| crystal | symmetry | method | theoretical band-gap energy [eV] |
|---|---|---|---|
| BiSc<sub>3</sub>O<sub>6</sub> (bismuth scandium oxide) | No. 148 | HSE06 | 4.08 |